## gaseous V(O)Et3⁻, doublet, anion of: triethyloxovanadium
ωB97X-D3(BJ) results
lowest Hirshfeld spin population on one ethyl ligand: 0.02
highest Hirshfeld spin population on one ethyl ligand: 0.03